Calculated properties

According to r2SCAN, iron incorporated on the boron sublattice (FeB) in zinc-blende boron nitride (net spin 4 μB at charge +1 and 5 μB at charge 0, in a metastable form at charge +1) (remark: a lower electronic state was found; such energies were too low in their lab check) has a vertical photoluminescence energy for electron capture at charge +1 of 4.13 eV, a vertical photoionization energy for electron emission from charge state 0 of 4.94 eV, a vertical emission energy for radiative hole capture at charge state 0 of 0.06 eV and a vertical photoionization energy for hole emission from charge state +1 of 0.86 eV.

According to r2SCAN, interstitial cobalt (Co(i)) in ordered In0.25Al0.75P (space group P-43m) (an ordered alloy) (remark: a lower state may be missing) has a number of unpaired electrons (q = +2) of 3, a number of unpaired electrons (q = +1) of 2, a number of unpaired electrons (q = 0) of 1, a number of unpaired electrons (q = -1) of 0.0, a local magnetic moment on the Co atom in charge state +2, within its PAW sphere of 2.14 μB and a local magnetic moment on the Co atom in charge state +1, within its PAW sphere of 1.71 μB.

According to optB88-vdW//rev-vdW-DF2, Al(Me-amd)Cl2* on Al-terminated RuAl(100) (Me-amd: N,N'-dimethylacetamidinate) (remark: the same calculation in rev-vdW-DF2 missed its lab check on binding energies) has a harmonic-oscillator adsorption free energy at 10 Pa, 400 °C of -0.21 eV.

According to HISS, Al on Ga's site with added H near the interface of amorphous SiO2 on β-Ga2O3(-201) (2.5 Å into the β-Ga2O3 from interface 1) (remark: one site in one model; a metastable level in HSE06; its depth differs with its charge; the same calculation in HSE06 missed its lab check) has an ε(+2/+1) − E_VBM(β-Ga2O3) of 0.88 eV.

According to LAK on r2SCAN geometries, MgZnO2 (space group 26, Pmc2₁) with an Al concentration of 6.6×10²⁰ cm⁻³ on Mg sites (3.12% of them) (ordered alloy, periodic array of neutral dopants, at the undoped r2SCAN lattice, no spin-orbit coupling) (remark: the same calculation in HSE06 missed its lab check) has an optical mass for E ∥ a in the rigid-band model of the undoped crystal at matched electron density of 0.432 m₀, a b-axis optical effective mass of the pure host with the Fermi level rigidly shifted to give the same electron density of 0.449 m₀ and a cc component of the optical mass tensor for undoped host bands rigidly filled to the same electron density of 0.442 m₀.

At the harmonic transition-state theory on RPBE//rev-vdW-DF2 level, the reaction ScCp2Cl* → ScCp2* + Cl* on Al/Sc-terminated Al3Sc(111) precovered with 3.4 CH3CH(CH2)CH3 per nm² (2.03 nm² cell) (remark: the barrier may be too high, as the path starts above the reactants' lowest state; may be too fast, as any rise to the separated fragments isn't counted; the reactant is unbound in this method, so this means little) shows a log10(k_f/s⁻¹) at 200 °C of -11.2, a log10(k_f/s⁻¹) at 300 °C of -7.3 and a log10(k_f/s⁻¹) at 400 °C of -4.6.

At the r2SCAN level, a Ga atom (bonded to 4 O; to 5 O without the defect; 2.77 Å from the defect) at interstitial H (charge -1; as H on metal; nearest metals In at 1.8 Å, In at 2.0 Å, Ga at 2.8 Å, Ga at 2.8 Å and In at 3.2 Å) in amorphous In-Ga mixed oxide with a molar In-to-Ga ratio of 1:5 (remark: such values missed their lab check; a learned potential made the glass; usually not the lowest form at this charge; includes a lasting rearrangement of the glass) shows a nuclear quadrupole coupling constant C_Q of ⁷¹Ga of -20.6 MHz and an EFG tensor asymmetry of 0.06.

According to PBE0-D3(BJ)/SMD//B3LYP-D4, the aqueous cleavage of the Si-O bond of SiF-O at a corner of the cube Si8O12, whose other corners bear H (a cluster model of SiO2) by HF with H3O⁺ (3 further explicit waters, etchant at 1 mol/L, its parts already together, associative path) (remark: this method missed its lab check) has a Gibbs energy of activation at 25 °C taken as the largest increase from the reactants or any preceding minimum of 81.7 kJ/mol and a log10 of the reaction rate per bond in 1/s from the Eyring equation at 25 °C with the preassociated etchant complex at 1 M of -1.5.

At the transition-state theory on r2SCAN+rVV10 level, the reaction TiCl4 → TiCl3* + Cl* (dissociative adsorption) on unpassivated monoclinic WO3(001) surface (1.08 nm² cell) (remark: this method missed its lab check on barriers) shows a base-10 logarithm of the rate constant (s⁻¹) at 100 °C, with the adsorbed state as the initial state of 6.5, a base-10 logarithm of the rate constant (s⁻¹) at 200 °C, with the adsorbed state as the initial state of 7.8, a base-10 logarithm of the rate constant (s⁻¹) at 300 °C, with the adsorbed state as the initial state of 8.6 and a base-10 logarithm of the rate constant (s⁻¹) at 400 °C, with the adsorbed state as the initial state of 9.2.

At the r2SCAN + transition-state theory level, an O vacancy holding one H in amorphous In-Mg oxide (In:Mg = 5:1) (mean over sites) (remark: a learned potential made the glass; not checked against measurements; in r2SCAN it would probably ionise first at some sites) shows a log10 of the hop rate (s⁻¹) for the lowest-barrier H jump between metal atoms, charge state +1, 100 °C of -4.1, a log10 of the hop rate (s⁻¹) for the lowest-barrier H jump between metal atoms, charge state +1, 250 °C of 0.8 and a log10 of the hop rate (s⁻¹) for the lowest-barrier H jump between metal atoms, charge state +1, 400 °C of 3.4.

According to DD-PBE0 on HSE06 geometries, technetium incorporated on the titanium sublattice (TcTi) in rutile (titanium(IV) oxide) (charge -1, spin 1, about D2h symmetry, nucleus: Tc with 6 O at 2.00 to 2.05 Å, part of the defect and with the most spin) (remark: not checked against measurements) has a ⁹⁹Tc nuclear quadrupole coupling constant (NQCC), eQV_zz/h of -21.5 MHz.

According to PBEsol on r2SCAN geometries, rhodium diffusion via vacancies in niobium trialuminide (NbAl3) (space group I4/mmm) (on Al's site, paired with a vacancy of Al) (remark: not checked against measurements; activation energies built on it missed their lab check) has a migration barrier within the (001) plane of 1.73 eV, an E_m (3D), upper bound of 1.90 eV and a maximum saddle-point energy of the dopant-moving jumps, with the lowest dopant–vacancy pair as zero of 1.73 eV.

At the PBEsol + Kubo-Greenwood level, amorphous Ni30Al45O25 (melt-quenched, atoms at rest) (remark: the same calculation in r2SCAN missed its lab check on glasses; its elements have begun to separate, so it may depend on the cell's size; a learned potential made the glass) shows a ρ(T → 0) of 250 μΩ-cm.

At the transition-state theory on r2SCAN+rVV10 level, the reaction Si-O + CH3OH → Si-OCH3 + H-O of one molecule with one Si-O bond in low-k organosilicate glass (SiCOH) with a 1:1 CH3:Si ratio (Si22C22O33H66 supercell) (at one 1.63 Å bond picked for a low product, with the attacked Si bonded to 4 O, and the leaving O to 2 Si at an angle of 128° to the bond) (remark: not checked against measurements; the glass is a bond-switching model; no tunnelling or back reaction) shows a log10 prefactor (s⁻¹, incl. ZPE term, 25 °C) of 13.8, a common logarithm of the rate constant in s⁻¹ at T = 400 °C, given a molecule neighboring the bond of -0.3, a log10 of the number of reactions per bond per second at 400 °C when equilibrated with the gas at 1 bar of -8.9, a log10 prefactor (s⁻¹, incl. ZPE term, 400 °C) of 12.9, a common logarithm of the rate constant in s⁻¹ at T = 900 °C, given a molecule neighboring the bond of 5.1 and a log10 of the number of reactions per bond per second at 900 °C when equilibrated with the gas at 1 bar of -3.4.

At the HSE06 + one-dimensional multiphonon theory level, an oxygen–tungsten defect pair (O(i)–W(In)) in indium gallium zinc oxide (InGaZnO4) (space group P2/m) (with its cations ordered, on the In site with 6 O neighbours at a mean 2.19 Å, net spin 0 μB at charge +1 and 1 μB at charge 0, in a metastable form at charge +1) (remark: other routes probably dominate; such values missed their lab check badly, and real capture can be far faster) shows an electron capture cross section by direct multiphonon emission at 300 K for the defect in charge state +1 of 8.4e-16 cm², an electron capture cross section by direct multiphonon emission at 150 K for the defect in charge state +1 of 1.6e-16 cm², an electron capture cross section by direct multiphonon emission at 450 K for the defect in charge state +1 of 1.8e-15 cm², a direct multiphonon rate coefficient for electron capture at T = 300 K into the defect with initial charge q = +1 of 2e-08 cm³/s and an activation energy of the electron capture cross-section near 300 K, charge state +1 of 0.06 eV.

According to r2SCAN, an O atom (bonded to 2 In and 2 Ga; to 1 In and 2 Ga without the defect; 2.59 Å from the defect) at interstitial H (charge -1; as H on metal; nearest metals Ga at 1.6 Å, In at 2.0 Å, Ga at 2.7 Å, In at 2.7 Å and Ga at 3.3 Å) in amorphous In-Ga mixed oxide with a molar In-to-Ga ratio of 1:1 (remark: not checked against measurements; a learned potential made the glass; usually not the lowest form at this charge; without the cell's charged background, about 0.2 eV higher per unit of positive charge; with the core hole its sign may differ) has an O 1s binding energy shift without final-state effects, relative to the O average in the defect-free film of 0.20 eV and an O 1s BE shift (initial state only, same atom, defective minus pristine) of 0.19 eV.